Calculated properties

compound	symmetry	theory	remark	mean electron mass [electron masses]
CaNb2O6	C2/m, no. 12	DFT-LDA	-	1.16
K2Li2PtO4	C2/m	MGGAC	doubtful	5.32
Be2Cd2ZnHgS6	Cm	vdW-DF-cx+U	-	0.17
NaInI4	I-4, no. 82	r2SCAN+rVV10	-	0.69
Cs2Na2Cd2Te3Se	C2, no. 5	optB88-vdW	-	0.15
Cs2TaOBr3Cl2	Fmm2, no. 42	TM	-	1.46
Se4O9	R-3	rVV10	-	2.28
K2PbGeBr6	R3	r2SCAN+rVV10	-	0.43
BeZn4Te5	I-4m2	r²SCAN	-	0.14
Rb2CdThSe4	P2/m	TASK	-	0.57
Cs2MgI3Cl	Immm	r2SCAN+D4	-	0.45
SrLiBi	I41md	HSE	-	0.09
CsCuSe	Cmcm	HSE	-	0.39
NaBeAs	P-6m2	mTASK	-	0.65
ordered Ba0.5Ca0.5F2	Cmc21, no. 36	vdW-DF-C09	-	0.61
Hf3S4Se2	Cm, no. 8	DFT-LDA	doubtful	0.44